DFT results

| Crystal | Symmetry | System | Functional | Remark | Result | experiment |
|---|---|---|---|---|---|---|
| FeNi | C2/m, monoclinic | - | DFT-LDA | - | D(E) averaged from about 0.2 eV below to about 0.2 eV above EF 0.901 states/eV per atom; mean magnitude of the group velocity on the Fermi surface 2.791 10⁵ m/s; spin polarisation near the Fermi level -64.33 %; largest local spin magnetic moment μ_spin 2.652 μB | Fe0.5Ni0.5 (alloy, Fm-3m): ordered moment 2.6 μB (for Fe, neutron diffraction and magnetometry) |
| MoCrAl | I4mm | (110) surface, 4.3 Å film | DFT (PBE) | doubtful | D(E) averaged from about 0.2 eV below to about 0.2 eV above EF 1.103 states/eV per atom | - |